First-principles data

1. Na3Ca3InP4 (P6_3mc): DFT-r2SCAN stiffness coefficient c11 64.5 GPa, stiffness coefficient c12 39.0 GPa, stiffness coefficient c13 18.8 GPa, stiffness coefficient c33 85.7 GPa, stiffness coefficient c44 17.6 GPa
2. BaV3O8 (P-1): DFT-HSE06 calculated bandgap energy 2.66 eV
3. LaTcO4Cl (C2/m): DFT-r2SCAN EFG tensor eigenvalue V_zz for La 6.33 ×10²¹ V/m², asymmetry parameter η of the La EFG tensor 0.54, magnitude of e²qQ/h at the La site 31.5 MHz, maximum lanthanum nuclear quadrupole resonance (NQR) frequency 6.56 MHz, EFG tensor eigenvalue V_zz for Tc -13.7 ×10²¹ V/m², asymmetry parameter η of the Tc EFG tensor 0.45
4. Mg5Ir2Cu (Pbam): DFT-r2SCAN lightness in the CIE L*a*b* color space 81, colour parameter a* 3, CIELAB yellow-blue coordinate b* 3, CIE 1976 a,b chroma 4
5. Li7MnN4 (P4_2/nmc): DFT-r2SCAN valence-band separation E_v1 − E_v2 within the VBM spin channel 0.33 eV
6. Sc6SbP3S2 (C2/m): DFT-r2SCAN stiffness coefficient c11 199 GPa, stiffness coefficient c12 38.0 GPa, stiffness coefficient c13 42.0 GPa, stiffness coefficient c22 175 GPa, stiffness coefficient c23 71.4 GPa, stiffness coefficient c33 172 GPa
7. Sr5Pd2In (I4/mcm): DFT-r2SCAN ⟨ε_2^inter⟩ (800–2500 nm) 29
8. LiPt7 (Fm-3m): DFT-r2SCAN orbital-resolved DOS at E_F for Pt 5d (eV⁻¹ per Pt atom) 1.18
9. Hf2NbAu (P4/mmm): DFT-r2SCAN volume-normalised absorption cross-section of a small spherical particle in water over 400–700 nm 17 μm²/μm³, volume-normalised absorption cross-section of a small spherical particle in water over 700–1350 nm 5.5 μm²/μm³
10. Rb2NpCl6 (Fm-3m): r2SCAN+rVV10 volume per atom 30.1 Å³/atom
11. Zr2Nb2Pd (I4/mmm): DFT-r2SCAN lightness in the CIE L*a*b* color space 83, colour parameter a* 0.00, CIELAB yellow-blue coordinate b* 3, CIE 1976 a,b chroma 3
12. Ta2TeSe3 (P-6m2): r2SCAN+rVV10 average QTAIM atomic volume of Ta 14.5 Å³, average QTAIM atomic volume of Te 30.8 Å³, average QTAIM atomic volume of Se 27.3 Å³
13. Ba4AuIn2 (I4/mmm): DFT-r2SCAN local magnetic moment on Au 0.03 Bohr magnetons, local magnetic moment on In 0.04 Bohr magnetons
14. La2Ag4In5 (Immm): DFT-r2SCAN volume-normalised absorption cross-section of a small spherical particle in water over 400–700 nm 17 μm²/μm³, volume-normalised absorption cross-section of a small spherical particle in water over 700–1350 nm 4.3 μm²/μm³
15. Li2BaP4 (Fddd): DFT-r2SCAN bulk modulus B_0 45 GPa
16. KNbOBr4 (C2): r2SCAN+rVV10 EFG tensor eigenvalue V_zz for K 0.54 ×10²¹ V/m², asymmetry parameter η of the K EFG tensor 0.67, magnitude of e²qQ/h at the K site 0.788 MHz, maximum potassium nuclear quadrupole resonance (NQR) frequency 0.423 MHz, EFG tensor eigenvalue V_zz for Nb -14.5 ×10²¹ V/m², asymmetry parameter η of the Nb EFG tensor 0.10
17. Fr2Li2CoO4 (P-1): r2SCAN+U shifted to the HSE06 gap photon energy hν at the 1 per micron onset of direct absorption 3.29 eV, calculated absorption onset relative to the band gap 0.06 eV, photon energy hν at the 10 per micron onset of direct absorption 3.53 eV, direct absorption coefficient at 589 nm 0.00 per μm, ideal solar conversion efficiency of a 0.5 micron thick PV cell without phonon-assisted absorption 2.3 %
18. TiTa2Ge2 (P4/mbm): DFT-r2SCAN average QTAIM atomic volume of Ti 11.2 Å³, average QTAIM atomic volume of Ta 16.7 Å³, average QTAIM atomic volume of Ge 18.3 Å³
19. Zr2GaTe (Cmcm): r2SCAN+rVV10 (remark: metallic, and in good metals electrons carry most of the heat) Pugh's ratio B/G 1.29, longitudinal speed of sound 4.34 km/s, transverse elastic wave velocity v_t 2.68 km/s, mean sound speed 2.95 km/s, Debye temperature (Θ_D) 313 K, minimum phonon thermal conductivity 0.68 W/mK
20. YPd3Zn2 (P6/mmm): DFT-r2SCAN avg. Bader charge (Y) 1.82 e, avg. Bader charge (Pd) -0.72 e, avg. Bader charge (Zn) 0.17 e
21. YMg5Rh6 (Cmmm): DFT-r2SCAN volume per atom 15.6 Å³/atom
22. Cu2(HF)2(HF2)F2 (C2/c): r2SCAN+U local magnetic moment on Cu 0.42 Bohr magnetons
23. La2Pt6GeB (I4mm): DFT-r2SCAN orbital-resolved DOS at E_F for La 5d (eV⁻¹ per La atom) 0.53, orbital-resolved DOS at E_F for La 4f (eV⁻¹ per La atom) 0.072, orbital-resolved DOS at E_F for Pt 5d (eV⁻¹ per Pt atom) 0.22, orbital-resolved DOS at E_F for Ge 4s (eV⁻¹ per Ge atom) 0.057, orbital-resolved DOS at E_F for Ge 4p (eV⁻¹ per Ge atom) 0.32, orbital-resolved DOS at E_F for B 2p (eV⁻¹ per B atom) 0.28
24. AcThTe6 (Amm2): r2SCAN+rVV10 reflectance dip wavelength 470 nm, reflectance at the dip 30 %